DD-RSH-CAM predicts that a Co substitutional on Cd in sphalerite-type CdTe (remark: this method missed its lab check) has a single stable charge state of the dopant of 0.00 e.
DD-RSH-CAM predicts that a B substitutional on Ga in ordered Ga0.25Al0.75P [P-43m, #215] (an ordered alloy) has a single stable charge state of the dopant of 0.00 e.
DD-RSH-CAM predicts that a Cd substitutional on Pb in tetragonal PbTiO3 has a single stable charge state of the dopant of 0.00 e.
HSE gives a La substitutional on Ga in luzonite Ga0.75Al0.25As [P-43m, #215] (an ordered alloy) a single stable charge state of the dopant of 0.00 e.